Calculated properties

Ga₄SiO₈ (C2/m, no. 12), Asᵢ by the study of a defect (r²SCAN, against HSE06's band edges) => ΔHf of the defect at EF = E_VBM + Eg/2 in its most favorable growth limit 2.50 eV, midgap interstitial formation energy E_form relative to the elemental phase 2.50 eV
Ge3Si13 (P1), Ag on Si's site by the study of a defect (r²SCAN, against HSE06's band edges) => ΔHf of the defect at EF = E_VBM + Eg/2 in its most favorable growth limit 2.64 eV
epsilon-bismuth sesquioxide (Pccn, no. 56), Feᵢ by the study of a defect (r²SCAN, against HSE06's band edges) => ΔHf of the defect at EF = E_VBM + Eg/2 in its most favorable growth limit 1.06 eV, midgap interstitial formation energy E_form relative to the elemental phase 0.04 eV
tetraboron carbide (Cm, no. 8), Brᵢ by the study of a defect (r²SCAN, against HSE06's band edges) => ΔHf of the defect at EF = E_VBM + Eg/2 in its most favorable growth limit 11.77 eV, midgap interstitial formation energy E_form relative to the elemental phase 10.69 eV
CdZnGe2P4 (I-4), interstitial C by the study of a defect (r²SCAN, against HSE06's band edges) => ΔHf of the defect at EF = E_VBM + Eg/2 in its most favorable growth limit 3.83 eV, midgap interstitial formation energy E_form relative to the elemental phase 3.83 eV
Ag₂BeSiS₄ (I-4, no. 82), Clᵢ by the study of a defect (r²SCAN, against HSE06's band edges) => ΔHf of the defect at EF = E_VBM + Eg/2 in its most favorable growth limit 2.73 eV, midgap interstitial formation energy E_form relative to the elemental phase 1.48 eV
ZnAl2GeN4 (I-42m), interstitial Co by the study of a defect (r²SCAN, against HSE06's band edges) => ΔHf of the defect at EF = E_VBM + Eg/2 in its most favorable growth limit 5.22 eV, midgap interstitial formation energy E_form relative to the elemental phase 4.56 eV
Ba₃TaAs₃O (Pnma, no. 62), Mn(Ta) by the study of a defect (r²SCAN+rVV10, against HSE06's band edges) => ΔHf of the defect at EF = E_VBM + Eg/2 in its most favorable growth limit 1.80 eV, defect formation energy at mid-gap on the lowest-energy site under the most favorable growth conditions 1.80 eV